PET-MAD-S 1.6 (machine-learned potential) run on ZrRhPdAu [#47] finished: lowest ω_opt(Γ) (< 0 if imaginary) = 109.4 cm-1
r2SCAN+rVV10 run on SnSc₄Te₇ [#164] finished: lowest ω_opt(Γ) (< 0 if imaginary) = 15.62 cm-1
DFT-LDA run on rhombohedral arsenic telluride, -4.5% uniaxial deformation along [0001] finished: lowest ω_opt(Γ) (< 0 if imaginary) = 40.29 cm-1
r2SCAN+rVV10 run on TiMoSe₂Te₂ [#187] finished: lowest ω_opt(Γ) (< 0 if imaginary) = 21.80 cm-1